DFT results

| Formula | Space group | Method | Remark | Result |
|---|---|---|---|---|
| Rb3ScV2O8 | P-3m1 | r²SCAN+rVV10 | - | density 3.91 g/cc; decomposition energy ΔE_d (compound minus competing phases) -32 meV per atom; atomization energy per atom 5.62 eV/atom |
| ZnMn2Te4 | Fd-3m | r2SCAN | - | cell volume per atom 27.4 Å3/atom |
| cryolite-type Na3CuF6 | - | r2SCAN | the magnetic order is undecided | maximum local magnetic moment 1.22 μB; saturation magnetic polarisation J_s 0.20 T; energy of the lowest non-ferromagnetic order relative to the ferromagnetic state 0.0 meV per magnetic atom |
| Ta4Co | P213 | PBE | - | net magnetization 0.00 μB/atom |